{"formula": "hafnium titanium vanadium oxide HfTi2VO8", "sg": "P-1", "xc": "PW91", "net magnetic moment [μB per atom]": 0.08}
{"formula": "scandium vanadium nitride Sc2VN3", "case": "thin (10-10)-oriented layer, film thickness ~8 Å, {211}-oriented with respect to the parent cubic axes, In in place of the outermost Sc", "xc": "DFT-PBE", "net magnetic moment [μB per atom]": 0.10}
{"formula": "beta-FeB", "xc": "PW91", "net magnetic moment [μB per atom]": 0.57, "lab value": "saturation moment per atom 0.56 μB (FeB type, bulk magnetic measurements)"}
{"formula": "hexagonal close-packed Ni(0001) slab", "case": "film thickness 12.1 Å", "xc": "vdW-DF-C09", "net magnetic moment [μB per atom]": 0.63}
{"formula": "Co2CuAl intermetallic", "case": "thin (001)-oriented layer, roughly 8 angstroms thick, using the ordered phase's crystallographic axes, outermost aluminum atoms replaced by titanium", "xc": "DFT-PBEsol", "net magnetic moment [μB per atom]": 0.41}
{"formula": "L12 MnPt3(111) slab", "case": "film thickness 4.5 Å", "xc": "DFT-PBEsol", "net magnetic moment [μB per atom]": 1.15}
{"formula": "MnSbSe2I", "sg": "C2/m", "xc": "DFT (LDA)", "net magnetic moment [μB per atom]": 1.00}
{"formula": "molybdenum cobalt silicide MoCoSi", "sg": "F-43m", "case": "(110) surface, film thickness 3.9 Å", "xc": "DFT-PBE", "net magnetic moment [μB per atom]": 0.07}
{"formula": "orthorhombic perovskite CaRuO3(100) slab", "case": "film thickness 11.1 Å", "xc": "DFT-PBEsol", "net magnetic moment [μB per atom]": 0.30}
{"formula": "orthorhombic MnP(100) slab", "sg": "Pnma", "case": "film thickness 5.2 Å", "xc": "DFT-PBE", "net magnetic moment [μB per atom]": 1.23}
{"formula": "Fe3Ni2", "sg": "C2/m", "case": "(110) surface, 11.2 Å film", "xc": "DFT-PBE", "net magnetic moment [μB per atom]": 1.80}
{"formula": "ruthenium iron cobalt silicide RuFeCoSi", "sg": "F-43m", "case": "(110) surface, film thickness 6.0 Å", "xc": "DFT (LDA)", "net magnetic moment [μB per atom]": 0.95}
{"formula": "GdScO3", "sg": "Pnma", "xc": "hybrid DFT (HSE06)", "net magnetic moment [μB per atom]": 1.40}
{"formula": "Hf2ZrVTiN5", "sg": "Imm2", "xc": "LAK", "net magnetic moment [μB per atom]": 0.02}
{"formula": "RhCo3 intermetallic", "sg": "P-6m2", "xc": "RPBE", "net magnetic moment [μB per atom]": 1.45}
{"formula": "gupeiite (Fe3Si)", "case": "(110) surface, film thickness 4.0 Å", "xc": "DFT (r2SCAN)", "net magnetic moment [μB per atom]": 1.96}
{"formula": "α-Sr2VO4", "sg": "I4/mmm", "xc": "DFT (r2SCAN)", "net magnetic moment [μB per atom]": 0.14}
{"formula": "CoNi4 intermetallic", "sg": "C2/m", "xc": "DFT-PBEsol", "net magnetic moment [μB per atom]": 0.83}
{"formula": "CoFe intermetallic", "sg": "Cmmm", "case": "(100) surface, film thickness 9.9 Å", "xc": "DFT-PBE", "net magnetic moment [μB per atom]": 2.28}
{"formula": "Mn2NiPd3Ge3", "sg": "Amm2", "xc": "DFT (r2SCAN)", "net magnetic moment [μB per atom]": 0.81}
{"formula": "Heusler MnNi2Sn(110) slab", "case": "film thickness 8.4 Å", "xc": "DFT-PBE", "net magnetic moment [μB per atom]": 1.08}
{"formula": "CoNi intermetallic", "sg": "R-3m", "xc": "r2SCAN+rVV10", "net magnetic moment [μB per atom]": 1.24, "lab value": "Co0.5Ni0.5 (alloy, fcc, Fm-3m): saturation moment per atom 1.173 μB (298 K)"}
{"formula": "CoNiAl2", "sg": "P4/mmm", "case": "(110) surface, 8.2 Å film", "xc": "DFT-PBE", "net magnetic moment [μB per atom]": 0.06}
{"formula": "europium gallium aluminum arsenide EuGaAl2As", "sg": "P3m1", "case": "(11-20) surface, film thickness 8.5 Å", "xc": "DFT-PBEsol", "net magnetic moment [μB per atom]": 1.40}
{"formula": "hafnium cobalt nickel silicide HfCoNiSi2", "sg": "I-4m2", "xc": "DFT-PBEsol", "net magnetic moment [μB per atom]": 0.02}
{"formula": "Fe5Co2Pd3 intermetallic", "sg": "P4/mmm", "xc": "r2SCAN+rVV10", "net magnetic moment [μB per atom]": 2.01}
{"formula": "CeSn3 intermetallic", "case": "thin (111)-oriented layer, ~8 Å thick, outermost Ce replaced by Y", "xc": "DFT (r2SCAN)", "net magnetic moment [μB per atom]": 0.10}
{"formula": "Rb2CrF6", "sg": "Fm-3m", "xc": "DFT-PBE", "net magnetic moment [μB per atom]": 0.22}
{"formula": "TiCrCN(11-20) slab", "sg": "R3m", "case": "film thickness 8.9 Å", "xc": "DFT-PBEsol", "remark": "not the ground state", "net magnetic moment [μB per atom]": 0.10}
{"formula": "RbFe2Bi2 intermetallic", "sg": "I4/mmm", "case": "(101) surface, film thickness 7.0 Å", "xc": "DFT-PBE", "net magnetic moment [μB per atom]": 1.02}
{"formula": "magnesium copper oxide MgCuO3", "sg": "R-3", "case": "(0001) surface, film thickness 4.6 Å", "xc": "DFT-PBE", "net magnetic moment [μB per atom]": 0.20}
{"formula": "thulium cadmium sulfide Tm2CdS4", "sg": "Fd-3m", "xc": "DFT (LDA)", "net magnetic moment [μB per atom]": 0.54}